With DFT-r2SCAN, we obtain for RbNaLi2Se2 (No. 99) (remark: doubtful) a hole mass (harmonic mean over directions) of 0.985 m_e.
With WC, we obtain for Ag2ScInS4 (No. 82) a hole mass (harmonic mean over directions) of 1.978 m_e, a shear modulus (Hill average) of 9.26 GPa, a Young's modulus (Hill average) of 26.56 GPa, a highest zone-centre vibration of the computed cell of 352.6 cm⁻¹, a Poisson's ratio (Hill average) of 0.435 and a longitudinal speed of sound in a polycrystal of 4.270 km/s.
Calculations on magnesium metagermanate (MgGeO3) (No. 11) with DFT (LDA) yield a hole mass (harmonic mean over directions) of 3.186 m_e.
With r2SCAN+D3(BJ)-ATM, we obtain for SrScAgSe3 (No. 63) a hole mass (harmonic mean over directions) of 0.426 m_e.
Calculations on In6P5Sb (C222) with DFT-PBEsol (remark: doubtful: the gap is so narrow that the bands may be inverted) yield a hole mass (harmonic mean over directions) of 0.066 m_e.
Calculations on Mg2ZrTiO6 (No. 12) with r2SCAN+D3(BJ)-ATM yield a hole mass (harmonic mean over directions) of 1.118 m_e.
With DFT (LDA), we obtain for MgZn3O2S2 (No. 25) (remark: doubtful) a hole mass (harmonic mean over directions) of 0.559 m_e.
With DFT-HSE06, we obtain for Fr2Na3I5 (C2/m) (remark: doubtful) a hole mass (harmonic mean over directions) of 1.080 m_e.
Calculations on Zn2Sn2SbP3 (No. 5) with DFT-r2SCAN yield a hole mass (harmonic mean over directions) of 0.134 m_e, a highest zone-centre vibration of the computed cell of 333.7 cm⁻¹ and an energy of mixing from ZnSnP2 and ZnSnSb2 in the I-42d structure of 33.70 meV/atom.
With DFT-PBEsol, we obtain for Ba2SrO3 (No. 63) (remark: doubtful) a hole mass (harmonic mean over directions) of 1.153 m_e.
With DFT-PBEsol, we obtain for Ca2CdZn2Te5 (No. 119) a hole mass (harmonic mean over directions) of 0.434 m_e.
Calculations on BaCa2SrNb2O9 (No. 164) with DFT-PBEsol (remark: doubtful) yield a hole mass (harmonic mean over directions) of 1.921 m_e.
Calculations on CaPb2TeO6 (No. 12) with MS-PBEl yield a hole mass (harmonic mean over directions) of 1.649 m_e.
With DFT-r2SCAN, we obtain for SrTaNO2 (No. 99) a hole mass (harmonic mean over directions) of 0.510 m_e.
Calculations on InGaAlP3 (No. 156) with DFT (LDA) yield a hole mass (harmonic mean over directions) of 0.222 m_e.
Calculations on In2S2Se (R-3m) with r2SCAN+D3(BJ) yield a hole mass (harmonic mean over directions) of 0.725 m_e.
With HLE17, we obtain for Cd2Be3S2Te3 (No. 160) a hole mass (harmonic mean over directions) of 0.477 m_e.
Calculations on Zn4Se2STe (Cm) with DFT-r2SCAN yield a hole mass (harmonic mean over directions) of 0.331 m_e, a highest zone-centre vibration of the computed cell of 287.2 cm⁻¹ and an energy of mixing from Zn4S3Te and Zn4Se3Te in the Cm structure of 5.559 meV/atom.
Calculations on PbSc2S4 (No. 166) with HLE17 yield a hole mass (harmonic mean over directions) of 1.135 m_e.
Calculations on Ag2BaGeCl6 (No. 146) with DFT-PBEsol (remark: doubtful) yield a hole mass (harmonic mean over directions) of 1.410 m_e.
With rev-vdW-DF2, we obtain for Sr2PbS4 (P21/m) a hole mass (harmonic mean over directions) of 0.555 m_e.
With r2SCAN+SOC, we obtain for Cu2GaBSe4 (I-4) a hole mass (harmonic mean over directions) of 0.359 m_e.
Calculations on MgZn2CdTe4 (No. 6) with GLLB-SC yield a hole mass (harmonic mean over directions) of 0.274 m_e.
Calculations on Cs2RbIrH6 (Fm-3m) with DFT-r2SCAN (remark: doubtful) yield a hole mass (harmonic mean over directions) of 8.302 m_e.